DFT results

## TiPt3CuAg (Pm)
PET-OMAD-S (machine-learned potential) results
excess enthalpy over a mechanical mixture of Cmmm TiPt3Ag2 and Cmmm TiPt3Cu2: 15.50 meV per atom